HfZrCl4 [Pm] / rVV10 / energy of mixing from ZrCl2 and HfCl2 in the Fmm2 structure: -0.011 meV/atom